Computed values

RPBE+D3 predicts that Zn2HgCdSe4 [P3m1, No. 156] (P3m1-ordered, unlike-pair fraction 10%) (remark: doubtful: it includes the strain energy of another functional's geometry) has an enthalpy of formation of -0.47 eV atom⁻¹.
PET-OMAD-S (machine-learned potential) gives Cd3Au2Ni3 [Pmmm, No. 47] ((001) in-plane biaxial strain of -0.8%) a softest optical mode frequency at q = 0 (negative if unstable) of 60.66 cm⁻¹.
PBE predicts that SrGaAl2Si [P-3m1] (-2% uniaxial strain along [1-100]) has a volume per atom of 23.4 A^3/atom.
r2SCAN gives wurtzite CdS a softest optical mode frequency at q = 0 (negative if unstable) of 42.34 cm⁻¹.
PBE predicts that IrRuSi4 [R-3m, No. 166] (under biaxial strain of +1% in the (0001) plane, other dimensions fixed) has an average DOS within approximately ±0.2 eV of the Fermi level of 0.555 states/eV per atom, a strain energy per atom of 3.379 meV atom⁻¹ and a half-trace of the in-plane stress tensor (compression negative) of 3.476 GPa.
PBEsol gives GaSb (fixed InSb cell) a bulk elastic modulus of 17 GPa. Experimentally, unstrained GaSb (zincblende, F-43m) has a bulk modulus of 56.3 GPa.
PBEsol gives Mg3ZnO4 [Pm-3m] an enthalpy of formation of -2.44 eV atom⁻¹.
PBEsol+U predicts that Y2SnTiO6 [R32] has a computed band gap of 0.96 eV.
PBEsol gives TaVN2 [P4/mmm] (at 2.5 GPa) an average DOS within approximately ±0.2 eV of the Fermi level of 0.719 states/eV per atom.
PBE+D3(BJ) predicts that ReWS3Se [P3m1, No. 156] has a net magnetic moment μ of 0.05 μB/atom.
PBE0@PBE predicts that Ag2H6SeSO10 [P1, No. 1] (fixed Na2H6SeSO10 cell) has a computed band gap of 4.33 eV.
PBEsol predicts that PtPdBr4 [Pc, No. 7] has an elastic-constant Debye temperature T_D of 114.2 K.